Computed values

According to r2SCAN+rVV10, Sr3ThS7 [Imm2] has a hole mass along the b-axis of 0.63 m_e, a mh* (∥ a) of 1.3 m_e and a hole effective mass along the c axis of 24 m_e.
At the r2SCAN+rVV10 level, C22H36CoN6O12 [P-1, triclinic] shows a hole mass along the b-axis of 24 m_e.